Computed values

Ba₃Sr₂Sn₄O₁₃ (#63) / HSE06 / computed energy gap: 3.4 eV
CaYSiBO₆ (#8) / HSE06 / computed energy gap: 6.4 eV